1. SiOCH model surface of methylated a-SiO2 (2.8 Si-CH3/nm², 1.4 OH/nm²), tetrakis(dimethylamido)zirconium adsorbed, surface cell area 1.45 nm²: rev-vdW-DF2//r2SCAN+rVV10 (remark: not checked against measurements; one patch of a glass that a learned potential made; the slab may have a lower form) molecular adsorption energy (negative if bound) -1.06 eV